1. KZnInCl₄ (#62): r2SCAN+rVV10 ΔEf -1.58 eV/atom
2. Cs2GeOSe2 (C2/m): r2SCAN+rVV10 ΔEf -1.38 eV/atom
3. Y₃Ni (#63): r²SCAN ΔEf -0.18 eV/atom
4. ordered PbBr₀.₅Cl₁.₅ (#160): r²SCAN ΔEf -1.29 eV/atom
5. mercury(I) sulfate (#5): r2SCAN+rVV10 ΔEf -1.04 eV/atom [experimental value: Hg2SO4 (P2/c): formation enthalpy = -741.99 kJ/mol (298 K)]
6. antimonyl chloride (#40): r2SCAN+D4 ΔEf -1.28 eV/atom [experimental value: SbOCl (P21/c): formation enthalpy = -374 kJ/mol (single crystal, 298 K)]
7. LiMg₃ (#225): GGA-PBEsol ΔEf -0.03 eV/atom
8. Li₉Nb₃Cd₂ (#123): GGA-PBEsol ΔEf 0.03 eV/atom
9. TlBCl₄ (#88): r²SCAN ΔEf -1.14 eV/atom
10. Ag₃Cl₄ (#221): r²SCAN ΔEf -0.60 eV/atom
11. PdAs₆P (#221): LDA ΔEf 0.01 eV/atom
12. K₂MgSnS₄ (#10): r²SCAN ΔEf -1.21 eV/atom
13. La₂TiO₃S₂ (#8): r²SCAN ΔEf -2.98 eV/atom
14. SrCuScSe₃ (#63): r²SCAN ΔEf -1.69 eV/atom
15. ThAsS (#129): r2SCAN+rVV10 ΔEf -1.79 eV/atom
16. hexagonal lanthanum(III) hydroxide: r²SCAN ΔEf -2.09 eV/atom [experimental value: formation enthalpy = -1410 kJ/mol (298.15 K)]
17. RaZnPF (P4/nmm): r²SCAN ΔEf -2.02 eV/atom
18. ScPt (#63): r²SCAN ΔEf -1.28 eV/atom [experimental value: ScPt (phase not stated): formation enthalpy = -209.6 kJ/mol (298 K, high temperature calorimetry)]
19. CsScO₂ (#194): HSE06 ΔEf -2.63 eV/atom
20. ordered Na₀.₅Li₀.₅ZnP (#186): r2SCAN+rVV10 ΔEf -0.53 eV/atom
21. ordered Ba₀.₇₅Ca₀.₂₅Br₂ (#215): r²SCAN ΔEf -2.45 eV/atom
22. KCuPtS₃ (#63): r²SCAN ΔEf -0.60 eV/atom
23. K₂Na₂BeP₂ (#166): r2SCAN+rVV10 ΔEf -0.47 eV/atom
24. K₂In₂SnO₆ (#12): HSE06 ΔEf -1.66 eV/atom